First-principles data

Within PET-MAD-S 1.6+D3(BJ) (machine-learned potential), PoTeSe4 [P2/m, No. 10] (+1.8% shear strain between [100] and [010]) (remark: without LO-TO splitting) is found to have a highest zone-center phonon of 223 cm-1.